Computed values

Formula & Space group & System & Method & Work function [eV] \\
\hline
W$_3$Ge$_2$Si$_4$ & Fmm2 & (100) slab, thickness t = 9.2 Å & DFT-PBEsol & 4.47 \\